According to HSE06 hybrid DFT, Co<sub>2</sub>AgAl (P-6m2, #187) has a net magnetic moment of 0.92 μB per atom. At the r2SCAN meta-GGA level, NbRhSb (F-43m, #216) (remark: doubtful) shows a net magnetic moment of 0.33 μB per atom. According to HSE06 hybrid DFT, the (100) surface of Sr2Mn3As2O2 (I4/mmm) (5.8 Å film) has a net magnetic moment of 1.37 μB per atom. At the DFT (PBEsol) level, a (110) film of MnAu8Cu2 (about 8 Å thick (on the ordered crystal's own axes)) shows a net magnetic moment of 0.39 μB per atom. At the DFT (PBEsol) level, VHfTaO<sub>6</sub> (P4<sub>2</sub>nm, #102) shows a net magnetic moment of 0.22 μB per atom. At the DFT (PBEsol) level, the (100) facet of Nb<sub>2</sub>Fe (I4/mmm, #139) (7.8 Å film) shows a net magnetic moment of 0.31 μB per atom. At the PBEsol+U+SOC level, the (100) facet of zircon-type HoVO<sub>4</sub> (3.6 Å film) shows a net magnetic moment of 0.65 μB per atom. At the DFT (PBEsol) level, the (11-20) surface of CsCrSe2 (R-3m) (9.6 Å film) shows a net magnetic moment of 0.75 μB per atom. According to TM, the (10-11) facet of Co (P6/mmm, #191) (9.8 Å film) has a net magnetic moment of 1.75 μB per atom. According to r2SCAN meta-GGA, the (11-20) surface of RbNdS2 (R-3m) (4.1 Å film) has a net magnetic moment of 0.75 μB per atom. At the DFT (PBEsol) level, MnFe<sub>2</sub>Ga (Immm, #71) shows a net magnetic moment of 1.45 μB per atom. According to HSE03, the (100) facet of Mn<sub>2</sub>Zr<sub>2</sub>CGe<sub>2</sub> (I4/mmm, #139) (3.8 Å film) has a net magnetic moment of 1.23 μB per atom.